DFT results

formula	space group	system	functional	remark	ΔEf [eV]
trigonal WMoCr	P3m1, no. 156	neutral missing W atom (VW) (14-fold site), 36-atom supercell, elemental reference states	LDA	doubtful: it includes the strain energy of another functional's geometry	3.92
AlGaN2	P3m1	neutral N vacancy (next to 1 Al and 3 Ga), 32-atom cell, from the pure elements	r2SCAN	-	4.45
trigonal MoVS3Se	P3m1, no. 156	neutral missing Mo atom (Va_{Mo}) (next to 3 S and 3 Se), 36-atom supercell, elemental reference states	HSE06+D3(BJ)	doubtful: it includes the strain energy of another functional's geometry	6.97
trigonal ordered Ga0.75Al0.25Te0.25Se0.75	P3m1, no. 156	neutral missing Se atom (VSe) (site 1 of 6), 64-atom supercell, elemental reference states	LDA	doubtful: it includes the strain energy of another functional's geometry	2.41
monoclinic MgCd2Zn4O7	Cm, no. 8	neutral missing O atom (VO) (site 4 of 7), 42-atom supercell, elemental reference states	PBEsol	-	3.69
tetragonal AgCu5P	P4/mmm, no. 123	neutral missing Cu atom (VCu) (11-fold site), 28-atom supercell, elemental reference states	HSE06	doubtful: it includes the strain energy of another functional's geometry	0.61
triclinic YZrSe3	P-1, no. 2	neutral missing Zr atom (VZr), 30-atom supercell, elemental reference states	PBEsol	-	2.09
tetragonal LaCu3Ga4	P4/mmm, no. 123	neutral missing Ga atom (VGa), 32-atom supercell, elemental reference states	r2SCAN	-	1.63
V15Ru	Pm-3m	neutral B interstitial, 32-atom cell, Ru-rich	PET-MAD-S 1.6 (machine-learned potential)	-	0.12
tetragonal Sc2Zr2Ag	I4/mmm, no. 139	neutral missing Ag atom (VAg), 25-atom supercell, elemental reference states	r2SCAN+D3(BJ)-ATM	-	1.38
monoclinic ordered Sn0.375Si0.125Ge0.5	Cm, no. 8	neutral missing Ge atom (VGe) (site 1 of 8), 48-atom supercell, elemental reference states	r2SCAN	doubtful: a label or description may not fit the structure that was computed	2.79
orthorhombic CaAuBi	Cmc21, no. 36	neutral missing Ca atom (VCa), 24-atom supercell, elemental reference states	PET-OMat-S (machine-learned potential)	-	2.39
RbGeBr2I	P21/m	neutral I vacancy, 30-atom cell, from the pure elements	PBEsol	doubtful: it relaxed to a cell whose proportions differ from the given one's by over 8%	2.23
triclinic Ga4Al2PAs5	P1, no. 1	neutral Al interstitial (Al_{i}), 24-atom supercell, elemental reference states	r2SCAN	doubtful	2.95
La2Zn4GaAl3	P-4m2	neutral La vacancy, 30-atom cell, from the pure elements	TM	doubtful: it includes the strain energy of another functional's geometry	5.13
trigonal HfTe2	P-3m1, no. 164	neutral missing Hf atom (VHf), 27-atom supercell at -2.4% equibiaxial strain parallel to (0001), Hf-rich growth conditions	r2SCAN+rVV10	doubtful: it includes the strain energy of another functional's geometry	4.53
tetragonal Ba2CuO2F2	I4/mmm, no. 139	neutral Ba on the Cu site (BaCu), 35-atom supercell, elemental reference states	r2SCAN	-	-0.10
rhombohedral CdZn3SnO6	R3m, no. 160	neutral Cd on the Zn site (CdZn) (site 3 of 3), 33-atom supercell, elemental reference states	SevenNet-0 (machine-learned potential)	-	0.63
CaLa3Se4	Pm-3m	neutral Xe interstitial, 32-atom cell, from the pure elements	r2SCAN	-	6.55
hexagonal Ti6CoGa2	P-62m, no. 189	neutral missing Ti atom (VTi) (14-fold site), 27-atom supercell, elemental reference states	PET-OMat-S (machine-learned potential)	-	2.54
trigonal Zr2TiVS8	P-3m1, no. 164	neutral interstitial H (H_{i}), 36-atom supercell, elemental reference states	SevenNet-0+D3(BJ) (machine-learned potential)	-	0.65
hexagonal ordered Ta0.5Nb0.5WS4	P-6m2, no. 187	neutral missing W atom (VW), 48-atom supercell, elemental reference states	r2SCAN+D3(BJ)	-	6.46
C15 ScAl2	Fd-3m	neutral Al vacancy, 24-atom cell, Sc-rich	r2SCAN	-	1.28
rhombohedral Hf4ZrC4N	R3m, no. 160	neutral Hf on the Zr site (HfZr), 40-atom supercell, elemental reference states	r2SCAN+SOC	doubtful: it includes the strain energy of another functional's geometry	-0.07